Calculated properties

Q: What does DFT (r2SCAN) give for HfSi4C5 in P3m1?
A: The energy of formation is -0.23 eV per atom.

Q: What does HSEsol give for Ni2PdSn in P63/mmc?
A: The theoretical band gap is 0.00 eV.

Q: What does r2SCAN+SOC give for Nb2Cr3Mo in R-3m (+1% biaxial strain in (0001), no Poisson relaxation)?
A: The theoretical band gap is 0.00 eV.

Q: What does DFT (LDA) give for HgPbF6 in R-3 (fixed HgSnF6 cell)?
A: The theoretical smallest direct gap is 1.317 eV.

Task: estimate the MACE-MPA-0 (machine-learned potential) result for LaNiGe3 in I4mm.
Answer: highest zone-centre vibration of the computed cell 234.1 cm⁻¹

Task: estimate the DFT (r2SCAN) result for RbZn2BO3Cl2 in R32 (external pressure of 1.5 GPa).
Answer: lowest optical phonon at the zone centre (negative if imaginary) 32.37 cm⁻¹, mean electronic relative permittivity 2.451, long-wavelength refractive index (mean over directions) 1.565 and birefringence (extraordinary less ordinary index) -0.010

Q: What does DFT-PBEsol give for BaMgPH in P3m1?
A: The lowest optical phonon at the zone centre (negative if imaginary) is 133.9 cm⁻¹, the mean electronic relative permittivity is 8.171, the long-wavelength refractive index (mean over directions) is 2.859 and the birefringence (extraordinary less ordinary index) is -0.053.

Task: estimate the SevenNet-l3i5 (machine-learned potential) result for Cu2CdVS2Se2 in Fmm2.
Answer: energy of formation -0.46 eV per atom

Task: estimate the MACE-MPA-0 (machine-learned potential) result for Sn3GeSi in R3m (remark: without LO-TO splitting).
Answer: top optical phonon 299 cm⁻¹

Task: estimate the DFT (LDA) result for MgSn2ZnSe4 in P-42m.
Answer: theoretical band gap 0.00 eV

Q: What does DFT-PBEsol give for SrPbO2 in Pmmn?
A: The theoretical band gap is 1.17 eV.

Q: What does DFT (r2SCAN) give for K2Na2ZrS3Se in Cm?
A: The density is 2.036 g/cm³, the mean distance to the nearest neighbour is 2.675 Å, the lattice constant a is 9.851 Å, the lattice constant b is 9.706 Å, the lattice constant c is 8.182 Å and the β of the conventional cell is 125.5 °.

Task: estimate the hybrid DFT (HSE06) result for InGaAl2N4 in I-42m ((001)-plane biaxial strain: +2.4%).
Answer: theoretical band gap 3.06 eV

Task: estimate the LDA (VWN) result for RhSi2 in Fm-3m.
Answer: density of states within about 0.2 eV of the Fermi level 0.316 states/eV per atom and mean Fermi velocity 8.655 10⁵ m/s

Q: What does DFT (LDA) give for Sb2STeSe in P2/m?
A: The shear modulus (Hill average) is 25.81 GPa, the Young's modulus (Hill average) is 64.36 GPa, the highest zone-centre vibration of the computed cell is 212.8 cm⁻¹ and the Poisson's ratio (Hill average) is 0.247.

Q: What does HISS give for Pd4Mg3In5 in P-43m?
A: The volume is 21.3 Å³ per atom.

Task: estimate the HISS result for RhO2F6 in P-1 (external pressure of 2 GPa).
Answer: net moment 0.11 μB per atom

Task: estimate the DFT-PBEsol result for CaMg2P2 in P-3m1.
Answer: hole mass (harmonic mean over directions) 0.328 m_e

Task: estimate the DFT-PBEsol result for Hg3STe2 in Cmc21.
Answer: lowest optical phonon at the zone centre (negative if imaginary) 19.45 cm⁻¹, mean lattice thermal conductivity at 300 K 0.704 W/(m K) and mean lattice thermal conductivity at 300 K with a single isotope of each element 0.706 W/(m K)

Q: What does BEEF-vdW give for InAl in P21/m (fixed InSn cell)?
A: The density of states within about 0.2 eV of the Fermi level is 0.503 states/eV per atom and the mean Fermi velocity is 9.324 10⁵ m/s.

Task: estimate the OFR2 result for ScHfC2 in P63/mmc.
Answer: volume 12.5 Å³ per atom

Task: estimate the DFT-PBEsol result for Hf2CS in R3m (remark: doubtful).
Answer: resistivity from phonons at 300 K (in the basal plane) 26.93 μΩ cm, resistivity from phonons at 300 K (along c) 52.20 μΩ cm, electron-phonon coupling constant λ 0.102 and electrons' mean free path at 300 K 25.88 nm

Task: estimate the DFT (LDA) result for SnGeO4 in Pmmm (remark: without LO-TO splitting).
Answer: top optical phonon 845 cm⁻¹

Q: What does DFT (r2SCAN) give for chalcopyrite cadmium silicon diarsenide in I-42d (+2% biaxial strain in (100), no Poisson relaxation)?
A: The lowest optical phonon at the zone centre (negative if imaginary) is 53.76 cm⁻¹.